Formula, Symmetry, System, Functional, Result
wurtzite mercury sulfide, -, -2.4% axial strain in the [11-20] direction, Stillinger-Weber (force field), E_strain 3.133 meV/atom; tension-positive uniaxial stress -1.654 GPa
FeCo7, "Fmmm, #69", "-3% (010) biaxial strain, out-of-plane dimension fixed", EAM (force field), E_strain 24.13 meV/atom; ⟨σ_∥⟩ (tension positive) -12.69 GPa